According to r²SCAN+rVV10 with HSE06 band edges, barium-site lanthanum (LaBa) in CaAl2Si2-type BaCd2As2 (space group #164) (in the growth that favours it most) has an energy of formation for net charge +1 with the electron chemical potential at the VBM of -0.58 eV and an energy of formation for net charge 0 with the electron chemical potential at the VBM of 0.40 eV. According to r²SCAN with HSE06 band edges, magnesium-site lithium (LiMg) in Mg2ZnN2 (space group #139) (in equilibrium with the phases into which the crystal would decompose) has an energy of formation for net charge 0 with the electron chemical potential at the VBM of 2.01 eV and an energy of formation for net charge -1 with the electron chemical potential at the VBM of 2.09 eV.